Computed values

| crystal | symmetry | case | functional | remark | result |
|---|---|---|---|---|---|
| Hf3Cu2Al7 | C2/m | Mn-for-Cu substitution (Mn_Cu), 1/6 substitution | MACE-MPA-0 (machine-learned potential) | - | substitution energy 0.0 eV |
| BaLaAgS3 | P21/m | neutral vacant S site (Va_S) (6-fold site), 24-atom cell, μi = μi(pure element) | PBEsol+D3(BJ) | doubtful: it includes the strain energy of another functional's geometry | E_f 4.2 eV |
| C14 Laves phase CaCd2 | - | W-for-Ca substitution (W_Ca), 1/12 substitution | PET-OMAD-S (machine-learned potential) | - | substitution energy 5.0 eV |
| FeCo2PtN | P4/mmm | neutral H interstitial (H_i), periodic cell with 30 atoms | HISS | - | total spin magnetic moment of the cell 42.14 μB; maximum site-projected spin moment 3.231 μB |
| ScInF4 | P-1 | Ga-for-Sc substitution (Ga_Sc), 1/6 substitution | hybrid DFT (HSE06) | - | cell parameter a 5.281 Å; length of lattice vector b 5.760 Å; lattice constant c 7.309 Å; mean distance between the dopant and its 6 nearest neighbours 1.913 Å; atomic volume change ΔΩ/Ω0 -2.185 % |
| V2WFe | Fm-3m | - | DFT (r2SCAN) | - | cell parameter a 5.924 Å; crystal density 10.91 g/cc; mean NN distance 2.565 Å; shortest nearest-neighbor distance 2.565 Å |
| KNaMg2Bi2 | P4mm | neutral Mg-on-Na antisite defect (Mg_Na), periodic cell with 24 atoms | AM05 | doubtful | total spin magnetic moment of the cell 0.070 μB; maximum site-projected spin moment 0.007 μB |
| Zr5Al2Sn | Fmmm | Hf-for-Zr substitution (Hf_Zr) (14-fold site), 1/20 substitution | PET-OMAD-S (machine-learned potential) | - | substitution energy 0.1 eV |
| Ti2TaMoCo8 | Pmm2 | - | r2SCAN+rVV10 | doubtful | near-Fermi-level density of states (DOS, window half-width ≈ 0.4 eV) 1.032 states/eV per atom; spin polarization near EF -20.47 %; maximum site-projected spin moment 1.632 μB |
| Mn2Fe4Co | R3m | (11-20) surface, 6.1 Å film | DFT (PBEsol) | doubtful | total magnetic moment per atom 1.5 μ_B/atom |
| Pd4Cu5 | I4/mmm | (110) surface, 17.0 Å thick film | DFT (PBEsol) | - | E_surf 1.8 J m⁻² |
| Ag2CoAlF7 | Imma | neutral F vacancy (next to 1 Al), 44-atom cell, from the pure elements | DFT (PBEsol) | doubtful: the cell isn't fully relaxed | E_f 3.3 eV |
| NbCo | Pnma | - | DFT (r2SCAN) | - | cell parameter a 5.651 Å; length of lattice vector b 3.980 Å; lattice constant c 5.024 Å; crystal density 8.925 g/cc; mean NN distance 2.516 Å; mean Co–neighbor distance (11 nearest neighbors) 2.651 Å |
| antifluorite Mg2Si | - | Ir-for-Mg substitution (Ir_Mg), 1/32 substitution | rMGGAC | doubtful | total spin magnetic moment of the cell 2.99 μB; maximum site-projected spin moment 1.075 μB |
| Mg3Cu8Zn | Cm | Ag-for-Cu substitution (Ag_Cu) (site 3 of 4), 1/24 substitution | DFT-LDA | - | near-Fermi-level density of states (DOS, window half-width ≈ 0.4 eV) 0.357 states/eV per atom |
| RbAg2PS2Se2 | C2 | Pb-for-Ag substitution (Pb_Ag), 1/8 substitution | mTASK | doubtful | calculated max. energy gap near EF 1.113 eV |
| MgCd7Te8 | R3m | Se-for-Te substitution (Se_Te) (site 2 of 8), 1/24 substitution | hybrid DFT (HSE06) | - | calculated max. energy gap near EF 1.583 eV; calculated energy of the lowest unoccupied state relative to the highest occupied state 1.583 eV |
| Sc3Ir2Ga3 | P31m | La substituting for Sc, 1 in 9 | r2SCAN+SOC | - | near-Fermi-level density of states (DOS, window half-width ≈ 0.4 eV) 0.485 states/eV per atom |
| Sc3RuGa2Al3 | P-62m | (10-10) surface, 11.4 Å thick film | DFT (PBEsol) | - | near-Fermi-level density of states (DOS, window half-width ≈ 0.2 eV) 0.755 states/eV per atom |
| SrRhCoSn2 | P4/nmm | - | r2SCAN+rVV10 | - | average volume per atom 21 Å³/atom |
| CrCo4Ga3 | P4/mmm | neutral Co-on-Cr antisite, 32-atom cell | DFT (PBEsol) | - | near-Fermi-level density of states (DOS, window half-width ≈ 0.4 eV) 0.810 states/eV per atom; spin polarization near EF 21.80 %; total spin magnetic moment of the cell 14.36 μB; maximum site-projected spin moment 1.721 μB |
| Cu2Cr3SbS8 | R-3m | Ag-for-Cu substitution (Ag_Cu), 1/4 substitution | DFT (PBEsol) | - | near-Fermi-level density of states (DOS, window half-width ≈ 0.4 eV) 0.379 states/eV per atom; spin polarization near EF 53.81 %; total spin magnetic moment of the cell 15.64 μB; maximum site-projected spin moment 2.551 μB |
| MgAgSn | I4/mmm | Cu-for-Ag substitution (Cu_Ag), 1/10 substitution | DFT (r2SCAN) | - | cell parameter a 3.243 Å; lattice constant c 24.46 Å; mean distance between the dopant and its 8 nearest neighbours 2.731 Å; atomic volume change ΔΩ/Ω0 -0.632 % |
| Cu3In | I4/mmm | (100) surface, 3.8 Å thick film | DFT (r2SCAN) | - | mean NN distance 2.515 Å; film thickness t from the outermost nuclear positions 2.942 Å; shortest nearest-neighbor distance 2.448 Å |
| La4AgGa | P4/mcc | Ca substituting for La, 1 in 16 | DFT (PBEsol) | - | near-Fermi-level density of states (DOS, window half-width ≈ 0.4 eV) 1.234 states/eV per atom |
| CaCu2Al2 | P4/nmm | (100) surface, 6.2 Å thick film | hybrid DFT (HSE06) | doubtful: it includes the strain energy of another functional's geometry | E_surf 1.1 J m⁻² |
| CaRh2GaGe | I4mm | (100) surface, 6.2 Å film | r2SCAN+SOC | - | calculated band gap 0.0 eV |
| Ti3Ni2Si3 | Cmcm | neutral vacant Ni site (Va_Ni), 48-atom cell, μi = μi(pure element) | DFT-LDA | doubtful: it includes the strain energy of another functional's geometry | E_f 2.1 eV |
| Sc2IrNi3 | R-3m | - | hybrid DFT (HSE06) | - | bulk elastic modulus 172 GPa |
| delafossite PdCoO2 | R-3m | Ca-for-Co substitution (Ca_Co), 1/7 substitution | DFT-LDA | doubtful: it includes the strain energy of another functional's geometry | substitution energy -2.0 eV |
| Y5PdIn4 | P4/mmm | (110) surface, 9.9 Å thick film | DFT (PBEsol) | - | E_surf 1.0 J m⁻² |
| Ta6Zn7 | R-3m | Al-for-Zn substitution (Al_Zn) (6-fold site), 3.57% Al doping | DFT (PBEsol) | - | near-Fermi-level density of states (DOS, window half-width ≈ 0.4 eV) 0.547 states/eV per atom |